{"formula": "GaN (P63mc) with Ge on 1.39% of the N sites (6.1×10²⁰ cm⁻³)", "case": "periodic array of neutral dopants, at the undoped r2SCAN lattice, no spin-orbit coupling", "xc": "TASK on r2SCAN geometries", "remark": "not checked against measurements", "share of the conduction band edge on Ge [%]": 0.5, "spin splitting of the conduction band edge (minority minus majority) [eV]": 0.008}